Computed values

Task: estimate the optB88-vdW//rev-vdW-DF2 result for bond scission in CH3CH2CH3* yielding CH3CH2CH2* + H* on hexagonal MoSi2(10-11) terminated by Si atoms (remark: the same calculation in rev-vdW-DF2 missed its lab check).
Answer: activation barrier relative to the adsorbed reactant 1.54 eV and transition-state energy relative to the gas-phase reactant 1.13 eV

Task: estimate the r2SCAN on r2SCAN+rVV10 geometries result for the reaction Si-N + HF → Si-F + H-N of one molecule with one Si-N bond in SiN:H (Si-rich, amorphous, H content 13 at.%, model Si52N56H16) (at one 1.79 Å bond picked for a low product, with the attacked Si bonded to 3 N and 1 Si, and the leaving N to 3 Si at angles of 111° and 128° to the bond) (remark: the same calculation in r2SCAN+rVV10 missed its lab check on reaction energies; the glass is a bond-switching model).
Answer: energy of the product minus that of the free molecule plus the empty glass -1.75 eV

Task: estimate the optB88-vdW//rev-vdW-DF2 result for the reaction Mo(OH)N* → MoON* + H* on Mo/N-terminated β-Mo2N(001) (remark: the same calculation in rev-vdW-DF2 missed its lab check).
Answer: activation barrier relative to the adsorbed reactant 1.23 eV

Task: estimate the optB88-vdW//rev-vdW-DF2 result for adsorbed CCHCHC on Mo(110) (remark: the same calculation in rev-vdW-DF2 missed its lab check).
Answer: formation energy relative to CH4(g) and H2(g) 3.06 eV

Task: estimate the scalar-relativistic LDA result for an isolated pair of neutral F and V atoms (lowest electronic state found, classical scattering by the repulsive part of the potential, by centre-of-mass energy) (remark: not checked against measurements).
Answer: elastic momentum-transfer cross section Qm at 100 eV 2.11 Å², elastic momentum-transfer cross section Qm at 300 eV 1.23 Å², elastic momentum-transfer cross section Qm at 1000 eV 0.613 Å² and elastic momentum-transfer cross section Qm at 3000 eV 0.259 Å²

Q: What does LAK on r2SCAN geometries give for an O atom (bonded to 1 In and 3 Zn at 1.93 to 2.19 Å) in amorphous indium gallium zinc oxide with an atomic ratio of In:Ga:Zn = 1:3:6 (non-defective cell, melt-quench realization 4) (remark: such values missed their lab check; a learned potential made the glass)?
A: The ¹⁷O NMR quadrupolar coupling parameter C_Q is -1.72 MHz.

Q: What does HSE06 on r2SCAN geometries give for the anti-phase boundary on the (110) plane in cubic SiC (silicon carbide) in F-43m (with in-plane displacement from the ideal configuration, biaxial strain ε∥ = +2%, fault repeat distance 29 Å) (remark: not checked against measurements)?
A: The computed band gap of the unfaulted crystal is 2.073 eV.

Task: estimate the rev-vdW-DF2 result for C2H5 on Ir(111) (in-plane cell area 1.03 nm²).
Answer: work function at a coverage of 6.8 per nm² 4.32 eV, mean atoms-in-molecules (Bader) net charge per adsorbate at 6.8 per square nanometre -0.13 e, work function at a coverage of 7.8 per nm² 4.03 eV, mean atoms-in-molecules (Bader) net charge per adsorbate at 7.8 per square nanometre -0.15 e, work function at a coverage of 8.7 per nm² 3.94 eV and mean atoms-in-molecules (Bader) net charge per adsorbate at 8.7 per square nanometre -0.15 e

Q: What does transition-state theory on optB88-vdW//r2SCAN+rVV10 give for the reaction [C4H10O3P]H* + HfCp(NMe2)3 → [C4H10O3P]Hf(C5H5)(NMe2)2* + HNMe2 (HfCp(NMe2)3 = (cyclopentadienyl)tris(dimethylamido)hafnium) at a full inhibitor layer of butylphosphonic acid (bound by BuPO3H2 + OH* → PC4H10O3* + H2O; 3.3 per nm²) on a-HfO2 (6.7 OH/nm²) (A = 1.19 nm², P = 10 Pa) (remark: not checked against measurements; from a constrained structure, not a true saddle; one patch of a glass that a learned potential made; the top may be a constrained point on the way into the layer; with estimated vibrations)?
A: The activation energy for reaction out of the adsorbed state from the Arrhenius equation at 250 °C is 0.19 eV, the log10 of the surface reaction rate constant relative to the adsorbed state, k in s⁻¹, T = 250 °C is 6.3, the log10 of the reverse rate constant in s⁻¹ at 250 °C is 12.7 and the log10 of the reaction probability per surface collision at 250 °C is -2.9.

Q: What does ωB97M-V//PBE0-D3(BJ) give for the gas-phase reaction NbF2 → NbF + F (remark: not checked against measurements)?
A: The bond dissociation energy at 298 K (as an enthalpy) is 641.3 kJ mol⁻¹, the Gibbs free energy of reaction at 298 K and 1 bar is 605 kJ mol⁻¹, the Gibbs free energy of reaction at 500 K and 1 bar is 579 kJ mol⁻¹ and the Gibbs free energy of reaction at 700 K and 1 bar is 553 kJ mol⁻¹.

Q: What does r2SCAN-D4//ωB97X-D3(BJ) give for the gas-phase dissociative ionization e⁻ + Me2SO2 → CH3SO2 + CH3⁺ + 2 e⁻ (parent molecule: dimethyl sulfone) (remark: not checked against measurements)?
A: The thermochemical threshold at 0 K is 12.83 eV.

Q: What does r2SCAN+rVV10//rev-vdW-DF2 give for the dissociation of adsorbed CHCHCHCHCH into adsorbed CHCHCHCHC and H on Rh(111) (remark: not checked against measurements; the slab's lower magnetic state isn't used)?
A: The ΔE_rxn (species adsorbed separately) is -0.31 eV.

Task: estimate the ωB97M-V/SMD//B3LYP-D4 result for the reaction Si(OH)3-OHf(OH)3 + HF (aqueous Si–O cleavage, Hf silicate cluster model) (with 3 extra explicit water molecules and 1 M etchant, via an associative route) (remark: this method missed its lab check; includes the metal's uptake of water; the metal may hold too few waters; forms with a further bridge, which can be much lower, were left out).
Answer: E_elec(PC) rel. to isolated reactants -113.0 kJ mol⁻¹

Q: What does DFT (r2SCAN) give for an In atom (bonded to 6 O; 3.74 Å from the defect) at an O vacancy (charge +2; the missing O was bonded to 4 In; nearest metals In at 2.1 Å, In at 2.4 Å, In at 2.5 Å, In at 2.6 Å and Zn at 3.7 Å) in amorphous indium gallium zinc oxide with an atomic ratio of In:Ga:Zn = 5:1:3 (remark: such values missed their lab check, which had only other elements; a learned potential made the glass)?
A: The ¹¹⁵In quadrupole coupling C_Q (eQV_zz/h) is -72 MHz and the asymmetry parameter of the nuclear quadrupole interaction is 0.46.

Q: What does DFT (LDA) give for polar orthorhombic ZrO2 (space group Pca2₁) ((001) thin film, +3% biaxial misfit strain, collective polarization reversal with O²⁻ moving across the cation layers, via space group Pbcm) (remark: not checked against measurements)?
A: The polarisation switching barrier is 124.8 meV per formula unit and the Ps along c (ΔP/2) is 69.3 μC/cm².

Q: What does r2SCAN on r2SCAN+rVV10 geometries give for one Kr atom in hydrogenated amorphous silicon carbonitride (SiCN:H) with 39% H (modelled as Si36N22C28H54) (at one cell's lowest site, centred 2.71 Å from the nearest atom of the undisturbed glass, closest contact Kr to H 2.75 Å) (remark: not checked against measurements; the glass is a bond-switching model)?
A: The dissolution energy (referenced to the free gas, negative if favorable) is -0.01 eV.

Q: What does CCSD(T) with measured sublimation enthalpies give for the reaction Ru(EtCp)2(g) + 1/3 CH3CH(CH3)OH(g) → Ru(s) + 1/3 CH3C(CH3)O(g) + 14/3 CH3CCH(g)?
A: The ΔH(298 K) of reaction is 8.21 eV.

Q: What does G0W0 from r2SCAN + r2SCAN relaxation energies give for S on the O site in alpha-quartz silica (remark: the host's gap may be too narrow; the carriers probably lie mostly on the host's atoms; not converged with the cell's size; not checked against measurements)?
A: The (+/0) charge transition level above the VBM is 2.55 eV.

Task: estimate the PBEsol on HSE06 geometries result for a vacancy of Ge in α-quartz GeO2 in P3121 (charge -3, spin 1/2, about C1 symmetry) (remark: this charge is never the stable one; another electronic state than HSE06's).
Answer: net spin magnetization summed over all Ge sites -0.01 electrons and net spin magnetization summed over all O sites 1.01 electrons

Task: estimate the r2SCAN+rVV10 result for isopropoxodimethylaluminium adsorbed on bare Cu(111) surface (A = 0.88 nm² per cell).
Answer: change in surface dipole moment per simulation cell upon adsorption (positive when its positive end faces outward) 0.33 e Å, Δφ on adsorption -0.67 eV, ZPVE contribution to the adsorption energy -0.03 eV and entropy change on adsorption (harmonic approximation, 250 °C, 1 bar) -195 J/(mol K)

Task: estimate the ωB97X-D3(BJ) result for gaseous AlH3 (name: aluminium trihydride).
Answer: Hirshfeld charge of the aluminum atom 0.49 e and Hirshfeld charge per H atom -0.16 e

Task: estimate the RPBE//r2SCAN+rVV10 result for the reaction Ge2H6(g) + H* → GeH3* + GeH4(g) (exchange with a surface group; the molecule's Ge atom gives one of its own H atoms to the leaving group, and takes the surface's) at a surface Si atom on Si(001) surface with a 2×1 surface unit cell and H termination (A = 2.36 nm² per surface cell) (remark: not checked against measurements; a lower path may exist).
Answer: activation barrier relative to the adsorbed state 1.42 eV, transition state energy with respect to the isolated reactants 1.80 eV, reverse activation energy from the adsorbed products 1.64 eV and overall barrier height, largest energy difference between any state and a later, higher one, counting desorption 1.80 eV

Task: estimate the ωB97X-D3(BJ) result for gaseous CuCl(N2)⁻ (doublet, anion of: chloro(dinitrogen)copper).
Answer: Hirshfeld charge of the copper atom 0.18 e, Hirshfeld charge of the chlorine atom -0.55 e, Hirshfeld charge on the dinitrogen ligand -0.62 e, net Hirshfeld spin population at the Cu site 0.12, net Hirshfeld spin population at the Cl site 0.02 and Hirshfeld spin population on the dinitrogen ligand 0.86

Q: What does scalar-relativistic Hartree-Fock give for the tellurium–rhenium neutral-atom pair in isolation (lowest potential curve found, separated-atom asymptote set to zero) (remark: not checked against measurements)?
A: The V(r = 0.9 Å) is 490.5 eV and the V(r = 1 Å) is 315.0 eV.